Within r²SCAN+rVV10, the band of the bend of OH bonded to Hf and Si (mixed with the Si-O stretch of OH bonded to Si; bend of OH bonded to Si; the higher in wavenumber of 2 such; 2 modes per cell) at the reacting site before the step Hf-O-H* + ZrCl4 → Hf-O-ZrCl3* + HCl (earlier: HfCl4 binds at O-H and loses Cl as HCl, then H2O replaces the grafted group's Cl with OH, releasing HCl (three times)) on SiO2(101) (α-cristobalite, 4.9 single silanols/nm²) (1.6 nm² supercell) (remark: such values missed their lab check in r2SCAN+rVV10) is found to have an intensity-weighted centroid of the harmonic frequencies of 1004 cm⁻¹.